Computed values

Calculations on ZrTi3Ge2 in Fmm2 (+2.4% uniaxial strain along [100]) with DFT-PBEsol yield a mean atomic volume of 17 Å³ per atom.
Calculations on AlGaP₂Te₄Se₄ in P1 (-0.5% uniaxial strain along [100]) with DFT-r2SCAN yield a mean atomic volume of 31 Å³ per atom.